First-principles data

wurtzite gallium nitride, Li_Ga-Al_Ga complex, charge -1, spin 1/2, about C1 symmetry, nucleus: N with 4 Ga at 1.95 to 1.96 Å, 2.99 Å from the atom with the most spin, the higher in isotropic coupling's size of 2 such / r²SCAN on HSE06 geometries (remark: in a test radical the isotropic part was over 25% off the all-electron value) / a_iso(¹⁴N): 4.86 MHz / ¹⁴N dipolar HFCC A_dip (A∥ = A_iso + 2A_dip): 2.69 MHz
wurtzite AlN in P63mc, Ge on Al's site next to Ti on Al's site, charge +1, spin 1/2, about Cs symmetry, nucleus: N with 3 Al at 1.85 to 1.89 Å and 1 Ti at 2.03 Å, 2.03 Å from the atom with the most spin / hybrid DFT (HSE06) / a_iso(¹⁴N): -1.92 MHz / ¹⁴N dipolar HFCC A_dip (A∥ = A_iso + 2A_dip): 1.48 MHz / ¹⁴N nuclear quadrupole coupling constant: 0.46 MHz / nuclear quadrupole coupling asymmetry η: 0.81 / atomic spin population (Voronoi partitioning): 0.031 electrons / s-projected spin magnetization within the atom's PAW sphere: -0.001 electrons